At the DFT-LDA level, Pt$_{Au}$ (next to 2 Br) in Au$_{4}$FBr$_{3}$ (space group No. 35) (site fraction 1/16) (remark: doubtful) shows a total spin moment m$_{s}$ of the cell of 0.001 μ_B and a maximum site-projected spin moment of 0.000 μ_B.
At the vdW-DF2 level, Sc$_{5}$IrNi$_{4}$ (110) (space group No. 123) (6.6 Å thin film) (remark: doubtful: it includes the strain energy of another functional's geometry) shows a γ$_{surf}$ of 1.19 J/m².
At the r²SCAN+rVV10 level, In$_{7}$PdSb$_{8}$ (space group No. 8) (two solute atoms near each other) (remark: doubtful) shows a defect–defect interaction energy (negative if attractive) of -0.054 eV.
According to DFT (PBEsol), MoZnInF$_{6}$ (11-20) (space group No. 149) (5.5 Å thin film) has a magnetic moment of 0.33 μB/atom.
According to PET-OMat-S (machine-learned potential), Ba$_{2}$In$_{6}$Sn (10-10) (space group No. 164) (11.7 Å thin film) has a γ$_{surf}$ of 0.35 J/m².
At the DFT (PBEsol) level, V$_{Cd}^{0}$ in Pb$_{2}$CdTe$_{3}$ (space group No. 71) (vs. pure elements, 30 atoms/cell) shows an E$_{f}$ of 1.40 eV.
According to HSE06 hybrid DFT, Pb$_{Ag}$ (3-fold site) in Ag$_{3}$SiF$_{7}$ (space group No. 8) (site fraction 1/9) (remark: doubtful: it includes the strain energy of another functional's geometry) has a ΔE$_{sub}$ of -0.96 eV.
According to HSE06 hybrid DFT, Zn$_{i}^{0}$ in Ba$_{2}$AgZn$_{3}$ (space group No. 69) (calculated in a cell of 24 atoms) has an average DOS within approximately ±0.4 eV of the Fermi level of 0.613 states/eV per atom.
At the r2SCAN meta-GGA level, Mg$_{4}$Hf$_{3}$ZrRh$_{4}$Ga$_{4}$ (space group No. 215) shows an average DOS within approximately ±0.4 eV of the Fermi level of 0.420 states/eV per atom and an enthalpy of mixing ΔH$_{mix}$ from the F-43m end members MgHfRhGa and MgZrRhGa of -0.520 meV/atom.
According to r2SCAN meta-GGA, Sr$_{3}$Fe$_{2}$SnO$_{9}$ (space group No. 164) has an incompressibility of 168 GPa.
According to r2SCAN meta-GGA, Ge substituting for Sn (site 2 of 3) in La2Pt3AgSn4 (space group P-4m2) (1 in 16) has a ΔE$_{sub}$ of 0.09 eV.
According to vdW-DF, SrPdSi (001) (space group No. 198) (13.0 Å thin film) (remark: doubtful: it includes the strain energy of another functional's geometry) has a γ$_{surf}$ of 1.06 J/m².
At the SCAN+rVV10 level, Bi$_{Sn}$ (site 3 of 3) in ScFe$_{6}$Sn$_{6}$ (space group No. 191) (site fraction 1/18) shows an average DOS within approximately ±0.4 eV of the Fermi level of 0.486 states/eV per atom, a spin polarisation near the Fermi level of -21.03 %, a total spin moment m$_{s}$ of the cell of 41.79 μ_B and a maximum site-projected spin moment of 2.535 μ_B.
According to HSE06 hybrid DFT, MgHg$_{2}$S$_{3}$ (010) (space group No. 44) (18.4 Å thin film) has an avg. NN distance r$_{NN}$ of 2.474 Å, a film thickness measured between the outermost atomic centers of 16.61 Å and a separation of the closest pair of atoms of 2.440 Å.
According to MS2, Cd$_{2}$Hg$_{2}$ZnTe$_{5}$ (space group No. 119) has a calculated max. energy gap near E$_{F}$ of 0.235 eV and a calculated HOMO-LUMO gap of 0.235 eV.
At the HISS level, In$_{3}$AsSSe$_{2}$ (100) (space group No. 31) (6.2 Å thin film) shows a calculated VBM–CBM gap of 2.23 eV.